DFT results

PBEsol predicts that random substitution of tungsten by palladium in W (#229) (12.0 defects per 100 lattice sites) has a typical distance from Pd to the nearest Pd of 3.00 Å, a typical distance from Pd to the nearest W of 2.70 Å and a typical distance from W to the nearest W of 2.67 Å.